DFT results

PBEsol predicts that a palladium-for-nickel substitution in HfNiSi2 [Pmn21, #31] (25% Pd doping) has an electronic DOS in a window of about ±0.4 eV centered on the Fermi energy of 0.311 states/eV per atom. PW91 gives P substituting for Se in PdSe2 [Pa-3] (1 in 16) an electronic DOS in a window of about ±0.4 eV centered on the Fermi energy of 0.547 states/eV per atom. r²SCAN+rVV10 gives Al4RhRu3 [Im-3m, #229] an electronic DOS in a window of about ±0.4 eV centered on the Fermi energy of 0.622 states/eV per atom. r²SCAN+rVV10 predicts that a neutral vacant tin site in AuSn2 [Fm-3m, #225] (supercell of 24 atoms) has an electronic DOS in a window of about ±0.4 eV centered on the Fermi energy of 0.419 states/eV per atom. r2SCAN gives C substituting for N in Al2NP [R-3m] (1 in 7) (remark: doubtful) an electronic DOS in a window of about ±0.4 eV centered on the Fermi energy of 0.148 states/eV per atom. PBE gives ordered Ba0.25Sr0.75 [Fm-3m, #225] an electronic DOS in a window of about ±0.4 eV centered on the Fermi energy of 1.433 states/eV per atom, a Voigt–Reuss–Hill shear modulus of 5.93 GPa, a Young's modulus (Voigt–Reuss–Hill average) of 15.10 GPa, an enthalpy of mixing ΔH_mix with respect to pure Im-3m strontium and Im-3m barium of 3.327 meV per atom and a νH of 0.273. r2SCAN predicts that Ag substituting for Cu in CoCuSi4 [R-3m] (1 in 4) has an electronic DOS in a window of about ±0.4 eV centered on the Fermi energy of 0.256 states/eV per atom. PBE gives a neutral silver-on-copper antisite (site 6 of 6) in Ag3AuCu8Sn4 [Cm, #8] (supercell of 32 atoms) an electronic DOS in a window of about ±0.4 eV centered on the Fermi energy of 0.301 states/eV per atom. r2SCAN predicts that a phosphorus-for-oxygen substitution (next to 2 Ru and 1 W) in O4RuW [Cmmm, #65] (6.25% P doping) has an electronic DOS in a window of about ±0.4 eV centered on the Fermi energy of 0.322 states/eV per atom. r2SCAN gives a tin-for-antimony substitution in GST-124 [R-3m, #166] (1/8 substitution) an electronic DOS in a window of about ±0.4 eV centered on the Fermi energy of 0.393 states/eV per atom. r2SCAN predicts that a zirconium-for-hafnium substitution in C3HfTa2 [I4/mmm, #139] (1/5 substitution) has an electronic DOS in a window of about ±0.4 eV centered on the Fermi energy of 0.279 states/eV per atom. PBE predicts that a silver-for-mercury substitution in HgMgPtSi [P63mc, #186] (1/8 substitution) has an electronic DOS in a window of about ±0.4 eV centered on the Fermi energy of 0.330 states/eV per atom. r²SCAN+D3(BJ) predicts that P substituting for S (site 1 of 4) in TaMo3S8 [P-6m2] (1 in 24) has an electronic DOS in a window of about ±0.4 eV centered on the Fermi energy of 0.179 states/eV per atom. r2SCAN gives a silicon-for-arsenic substitution in ordered Ta0.5Nb0.5As0.5P0.5 [Imm2, #44] (1/9 substitution) an electronic DOS in a window of about ±0.4 eV centered on the Fermi energy of 0.230 states/eV per atom. LDA gives PdCoIr2Si8 [Cmmm] an electronic DOS in a window of about ±0.4 eV centered on the Fermi energy of 0.261 states/eV per atom. PBEsol predicts that a neutral silver-on-tin antisite (site 2 of 2) in Ag3Au3Sn2 [P-6m2, #187] (supercell of 24 atoms) (remark: doubtful) has an electronic DOS in a window of about ±0.4 eV centered on the Fermi energy of 0.273 states/eV per atom.